{"compound": "deformation stacking fault I2 on the (0001) basal plane of a random hexagonal close-packed Ru₀.₆₆₇Ir₀.₃₃₃ alloy", "system": "no segregation", "method": "r2SCAN", "remark": "rough", "increase in separation across the fault, along the fault normal [Å]": 0.08}
{"compound": "cubic CdTe", "space_group": "F4̄3m", "system": "coherent twin interface on the (111) plane, rotation twin, n = 10×10²⁰ cm⁻³", "method": "r2SCAN", "normal displacement across the fault (positive for expansion) [Å]": 0.007}